DFT results

r²SCAN + Landauer transport predicts that Ru at the Σ19 (116)[1-10] symmetric tilt grain boundary in bcc Mo (substituting for Mo, 3.27 solute atoms per nm²) (remark: this method missed its lab check on pure metals' clean boundaries; may not be converged) has a change in specific resistance relative to the clean grain boundary of -0.083 fΩ m², a RA product of 0.768 fΩ m², an average reflection probability R of 48.8 % and an area-normalized Landauer conductance of 0.6347 ×10¹⁵ S/m². r²SCAN + Landauer transport gives interstitial C at the asymmetric 53° grain boundary (12 -10 -2 3)/(-4 -6 10 13) in hcp Ru (site ranked 10 of 123 from the most stable by a learned potential, 0.77 solute atoms per nm²) (remark: this method missed its lab check on pure metals' clean boundaries; it moved off that site as it relaxed) a change in specific resistance relative to the clean grain boundary of -0.005 fΩ m², a RA product of 0.781 fΩ m², a mean grain-boundary reflection probability for electrons from the (12 -10 -2 3) grain of 51.7 %, a mean grain-boundary reflection probability for electrons from the (-4 -6 10 13) grain of 59.0 % and an area-normalized Landauer conductance of 0.7081 ×10¹⁵ S/m². PBEsol + Landauer transport predicts that P substituting for Ni at the Σ3 (112)[1-10] symmetric tilt grain boundary in CsCl-type NiAl (boundary loaded with 4.98 solute atoms per nm²) (remark: the same calculation in r2SCAN missed its lab check on pure metals' clean boundaries; the solute changed the boundary's structure; may not be converged) has a change in specific resistance relative to the clean grain boundary of 0.925 fΩ m², a RA product of 1.21 fΩ m², an average reflection probability R of 55.9 % and an area-normalized Landauer conductance of 0.4633 ×10¹⁵ S/m². PBEsol + Landauer transport predicts that Mg at the Σ11 (113)[1-10] symmetric tilt grain boundary in fcc Ir (substituting for Ir, 8.16 solute atoms per nm²) (remark: the same calculation in r2SCAN missed its lab check on pure metals' clean boundaries; may not be converged) has a change in specific resistance relative to the clean grain boundary of 0.627 fΩ m², a RA product of 0.905 fΩ m², an average reflection probability R of 64.9 % and an area-normalized Landauer conductance of 0.7175 ×10¹⁵ S/m². PBEsol + Landauer transport predicts that Ti-decorated Σ5 (310)[001] symmetric tilt GB in face-centred cubic Cu (substituted for Cu, areal solute concentration 4.95 atoms/nm²) (remark: the same calculation in r2SCAN missed its lab check on pure metals' clean boundaries; may not be converged) has a change in specific resistance relative to the clean grain boundary of 0.421 fΩ m², a RA product of 0.573 fΩ m², an average reflection probability R of 39.7 % and an area-normalized Landauer conductance of 0.6926 ×10¹⁵ S/m². LAK + Landauer transport gives W substituting for Al at the Σ3 (112)[1-10] symmetric tilt grain boundary in CsCl-type RuAl (boundary loaded with 4.59 solute atoms per nm²) (remark: the same calculation in r2SCAN missed its lab check on pure metals' clean boundaries; may not be converged) a change in specific resistance relative to the clean grain boundary of 0.526 fΩ m², a RA product of 1.22 fΩ m², an average reflection probability R of 62.5 % and an area-normalized Landauer conductance of 0.5112 ×10¹⁵ S/m². PBEsol + Landauer transport gives high-Σ asymmetric grain boundary in fcc Rh (Σ75, 52.2°, planes (3 -4 0)/(2 -11 10)) with interstitial C (position 45 in the MLIP stability order of 141 sites (most stable = 1), coverage of 0.92 solute atoms per nm²) (remark: the same calculation in r2SCAN missed its lab check on pure metals' clean boundaries) a change in specific resistance relative to the clean grain boundary of 0.018 fΩ m², a RA product of 0.441 fΩ m², an electron reflection coefficient R (mean), (3 -4 0) side incidence of 50.8 %, an electron reflection coefficient R (mean), (2 -11 10) side incidence of 50.2 % and an area-normalized Landauer conductance of 1.145 ×10¹⁵ S/m².